Calculated properties

formula & space group & theory & result \\
\hline
Nb$_{2}$BN & Cmcm & r2SCAN & ρ$_{ph}$(300 K) along the best-conducting direction (r2SCAN) 16.48 μΩ·cm; resistivity anisotropy ρ$_{max}$/ρ$_{min}$ (r2SCAN) 2.43; electrical resistivity due to phonon scattering at 77 K, calculated with Ziman's formula and the r2SCAN functional 3.14 μΩ·cm; phonon-limited temperature coefficient of resistivity α (r2SCAN, 300 K) 0.397 % per K; electron transport lifetime τ$_{tr}$ at 300 K (Drude model, r2SCAN) 8.8 fs; unscreened plasma frequency ω$_{p}$ from the r²SCAN functional 4.78 eV \\
Li$_{3}$Al$_{2}$ & R$\bar{3}$m & r2SCAN & ρ$_{ph}$(300 K) along the best-conducting direction (r2SCAN) 9.79 μΩ·cm \\
Ru$_{3}$GaGe$_{2}$ & P4/mmm & r2SCAN & ρ$_{ph}$(300 K) along the best-conducting direction (r2SCAN) 6.78 μΩ·cm \\
MgRu2Sb & Fm-3m & r2SCAN & ρ$_{ph}$(300 K) along the best-conducting direction (r2SCAN) 4.35 μΩ·cm; resistivity anisotropy ρ$_{max}$/ρ$_{min}$ (r2SCAN) 1.00; electrical resistivity due to phonon scattering at 77 K, calculated with Ziman's formula and the r2SCAN functional 0.60 μΩ·cm; phonon-limited temperature coefficient of resistivity α (r2SCAN, 300 K) 0.369 % per K; electron transport lifetime τ$_{tr}$ at 300 K (Drude model, r2SCAN) 34.0 fs; unscreened plasma frequency ω$_{p}$ from the r²SCAN functional 5.75 eV \\
ZrNbB$_{3}$ & Cmcm & r2SCAN & ρ$_{ph}$(300 K) along the best-conducting direction (r2SCAN) 8.27 μΩ·cm \\
ZrAuCd & P63/mmc & r2SCAN & ρ$_{ph}$(300 K) along the best-conducting direction (r2SCAN) 19.64 μΩ·cm \\
Th2CoC & Cmcm & r2SCAN & ρ$_{ph}$(300 K) along the best-conducting direction (r2SCAN) 30.91 μΩ·cm \\
SrAgIn4 & Cmcm & r2SCAN & ρ$_{ph}$(300 K) along the best-conducting direction (r2SCAN) 22.94 μΩ·cm; resistivity anisotropy ρ$_{max}$/ρ$_{min}$ (r2SCAN) 1.59; electrical resistivity due to phonon scattering at 77 K, calculated with Ziman's formula and the r2SCAN functional 6.46 μΩ·cm; phonon-limited temperature coefficient of resistivity α (r2SCAN, 300 K) 0.340 % per K; electron transport lifetime τ$_{tr}$ at 300 K (Drude model, r2SCAN) 8.1 fs; unscreened plasma frequency ω$_{p}$ from the r²SCAN functional 4.58 eV \\
CuGa$_{3}$ & Immm & r2SCAN & ρ$_{ph}$(300 K) along the best-conducting direction (r2SCAN) 10.51 μΩ·cm \\
niobium hemicarbide (Nb$_{2}$C) & P$\bar{3}$m1 & r2SCAN & ρ$_{ph}$(300 K) along the best-conducting direction (r2SCAN) 20.81 μΩ·cm \\
Cu$_{4}$AuAl & C2/m & r2SCAN & ρ$_{ph}$(300 K) along the best-conducting direction (r2SCAN) 4.65 μΩ·cm \\
Sc$_{5}$SbTe$_{4}$ & R$\bar{3}$m & r2SCAN & ρ$_{ph}$(300 K) along the best-conducting direction (r2SCAN) 41.53 μΩ·cm; resistivity anisotropy ρ$_{max}$/ρ$_{min}$ (r2SCAN) 1.03; electrical resistivity due to phonon scattering at 77 K, calculated with Ziman's formula and the r2SCAN functional 6.70 μΩ·cm; phonon-limited temperature coefficient of resistivity α (r2SCAN, 300 K) 0.361 % per K; electron transport lifetime τ$_{tr}$ at 300 K (Drude model, r2SCAN) 13.2 fs; unscreened plasma frequency ω$_{p}$ from the r²SCAN functional 2.96 eV \\